First-principles data

YNb3C3 (P-31m, trigonal) was studied in r²SCAN, where its formation enthalpy equals -0.57 eV per atom.
AuScGeO5 (Cm, monoclinic) was studied in r²SCAN, where its formation enthalpy equals -1.86 eV per atom.
Ba2MnF7 (P-1) was studied in r²SCAN+U, where its formation enthalpy equals -3.67 eV per atom.
Cu7Te2 (P-3m1, trigonal) (nonmagnetic calculation) was studied in r²SCAN+rVV10, where its formation enthalpy equals -0.03 eV per atom.
Within r²SCAN+U, NiScRhO5 (I4/mmm) is found to have a formation enthalpy of -1.58 eV per atom.
Within r²SCAN+U, CoGaNbO6 (P321, trigonal) is found to have a formation enthalpy of -1.97 eV per atom.
beta-trilithium antimonide was studied in r²SCAN, where its formation enthalpy equals -0.73 eV per atom.
Al4Si2C5 (R-3m, rhombohedral) was studied in r²SCAN+rVV10, where its formation enthalpy equals -0.19 eV per atom.